| Crystal | Symmetry | Functional | Density ρ [g/cm³] | Energy relative to competing phases [meV/atom] | E_coh [eV atom⁻¹] | D(E_F) [per eV per atom] |
|---|---|---|---|---|---|---|
| BaNi2Zn9 | I4_1/amd | r2SCAN | 7.39 | 25 | 2.27 | 0.56 |
| In3S | R-3m | r2SCAN+rVV10 | 6.35 | 67 | 3.04 | 0.33 |